Calculated properties

GaNbF6 (Fm-3m, cubic) by G0W0+BSE -> E_b (lowest direct exciton) 1.973 eV, n(589 nm) with excitonic effects 1.472
NaLiTiTeO6 (R3, rhombohedral) by G0W0+BSE -> E_b (lowest direct exciton) 1.000 eV, optical gap (lowest bright exciton) 4.776 eV, n(589 nm) with excitonic effects 1.948
K2CaGeO4 (I-4) by HSE06+BSE -> E_b (lowest direct exciton) 1.006 eV, n(589 nm) with excitonic effects 1.766
NaLiCdTiO4 (I-4, tetragonal), (001) plane strained biaxially by +1.5% by HSE06+BSE -> E_b (lowest direct exciton) 0.766 eV, optical gap (lowest bright exciton) 4.463 eV, n(589 nm) with excitonic effects 1.995
LiCa2AgBr6 (R3, rhombohedral) by HSE06+BSE -> E_b (lowest direct exciton) 0.826 eV, optical gap (lowest bright exciton) 3.815 eV, n(589 nm) with excitonic effects 2.017
NaLi2BiI6 (R3) by HSE06+BSE -> E_b (lowest direct exciton) 0.689 eV, optical gap (lowest bright exciton) 2.812 eV, n(589 nm) with excitonic effects 2.594
SrBi2Ga2O7 (R32, rhombohedral), fixed SrBi2Al2O7 cell by HSE06+BSE -> E_b (lowest direct exciton) 0.667 eV, optical gap (lowest bright exciton) 3.713 eV, n(589 nm) with excitonic effects 2.143
RbYLuF7 (Amm2, orthorhombic), fixed CsYLuF7 cell by HSE06+BSE (remark: doubtful) -> E_b (lowest direct exciton) 3.899 eV, optical gap (lowest bright exciton) 5.314 eV, n(589 nm) with excitonic effects 1.537
w-BN (P63mc) by G0W0+BSE -> E_b (lowest direct exciton) 0.585 eV, optical gap (lowest bright exciton) 9.545 eV, n(589 nm) with excitonic effects 2.187; vs observed: BN (hBN, P63/mmc): exciton binding energy = 149 meV (single crystal, optical absorption and cathodoluminescence); BN (zincblende, F-43m): refractive index = 2.117 (nominally at 540-590 nm)
MgTaVO2F8 (Cm, monoclinic) by G0W0+BSE -> E_b (lowest direct exciton) 3.526 eV, n(589 nm) with excitonic effects 1.484
Cl (R-3m, rhombohedral) by HSE06+BSE -> E_b (lowest direct exciton) 3.026 eV, optical gap (lowest bright exciton) 2.782 eV
AlBr2 (C2/m, monoclinic) by HSE06+BSE -> E_b (lowest direct exciton) 1.010 eV, optical gap (lowest bright exciton) 3.576 eV, n(589 nm) with excitonic effects 2.007
CdHfF6 (Fm-3m, cubic), 16 GPa by HSE06+BSE -> E_b (lowest direct exciton) 2.307 eV, optical gap (lowest bright exciton) 7.172 eV, n(589 nm) with excitonic effects 1.498
KRb2BiF6 (R3) by HSE06+BSE -> E_b (lowest direct exciton) 2.046 eV, optical gap (lowest bright exciton) 4.196 eV, n(589 nm) with excitonic effects 1.613
Ca4N2ClI (P-6m2, hexagonal), uniaxial [11-20] strain of -3%, laterally clamped by G0W0+BSE -> E_b (lowest direct exciton) 0.628 eV, optical gap (lowest bright exciton) 3.399 eV, n(589 nm) with excitonic effects 2.283
MgSO4 (Pmn21) by HSE06+BSE -> E_b (lowest direct exciton) 1.480 eV, n(589 nm) with excitonic effects 1.656; vs observed: MgSO4 (orthorhombic): refractive index = 1.56 (at 589 nm, 298 K)
β-ZnMoO4 by HSE06+BSE -> E_b (lowest direct exciton) 0.503 eV, optical gap (lowest bright exciton) 3.285 eV, n(589 nm) with excitonic effects 2.420
SiN2 (Pa-3, cubic) by G0W0+BSE -> E_b (lowest direct exciton) 0.475 eV, n(589 nm) with excitonic effects 2.257
BeO (Pm-3n), at 15 GPa by HSE06+BSE -> E_b (lowest direct exciton) 0.736 eV, optical gap (lowest bright exciton) 6.565 eV, n(589 nm) with excitonic effects 1.658; vs observed: BeO (hexagonal, P63mc) at ambient pressure: refractive index = 1.719 (293 K); BeO (wurtzite, P63mc) at ambient pressure: exciton binding energy = 175 meV
KRb2InF4 (Pm) by HSE06+BSE -> E_b (lowest direct exciton) 1.272 eV, optical gap (lowest bright exciton) 3.226 eV, n(589 nm) with excitonic effects 1.918
AlClBrI (P2_1/m, monoclinic) by HSE06+BSE -> E_b (lowest direct exciton) 1.754 eV, optical gap (lowest bright exciton) 3.531 eV, n(589 nm) with excitonic effects 1.872
TlSbF6 (R-3m, rhombohedral), +4.5% shear, axes [1-100] and [11-20] by HSE06+BSE -> E_b (lowest direct exciton) 2.053 eV, optical gap (lowest bright exciton) 4.170 eV, n(589 nm) with excitonic effects 1.746
CaMgSe2 (R3m, rhombohedral) by HSE06+BSE -> E_b (lowest direct exciton) 0.283 eV, n(589 nm) with excitonic effects 2.662
Ca2Ta2O7 (C2/m) by G0W0+BSE -> E_b (lowest direct exciton) 1.648 eV, optical gap (lowest bright exciton) 5.614 eV, n(589 nm) with excitonic effects 1.856
RbBrF2 (P6_3/mmc, hexagonal) by HSE06+BSE -> E_b (lowest direct exciton) 3.933 eV
Li2CsCl3 (Immm, orthorhombic) by HSE06+BSE -> E_b (lowest direct exciton) 0.933 eV, optical gap (lowest bright exciton) 5.723 eV, n(589 nm) with excitonic effects 1.742
SrV2O6 (C2/m, monoclinic), (010) biaxial strain, ε_∥ = +2.4%, ε_⊥ = 0 by HSE06+BSE -> E_b (lowest direct exciton) 1.628 eV, optical gap (lowest bright exciton) 2.677 eV, n(589 nm) with excitonic effects 2.264
RbMgTlF4 (I4mm, tetragonal), (001) plane strained biaxially by -1.2% by HSE06+BSE -> E_b (lowest direct exciton) 0.939 eV, optical gap (lowest bright exciton) 4.319 eV, n(589 nm) with excitonic effects 1.819
CaHfO3 (R-3, rhombohedral) by HSE06+BSE -> E_b (lowest direct exciton) 0.839 eV, optical gap (lowest bright exciton) 5.989 eV, n(589 nm) with excitonic effects 2.009
Li3TaO4 (C2/m, monoclinic), (001) plane strained biaxially by +2% by HSE06+BSE -> E_b (lowest direct exciton) 1.143 eV, optical gap (lowest bright exciton) 2.971 eV, n(589 nm) with excitonic effects 2.061
B2Cl3I3 (P-6), at 1.5 GPa by HSE06+BSE -> E_b (lowest direct exciton) 1.607 eV
tetragonal SiS2 by HSE06+BSE -> E_b (lowest direct exciton) 0.352 eV, optical gap (lowest bright exciton) 4.031 eV, n(589 nm) with excitonic effects 2.429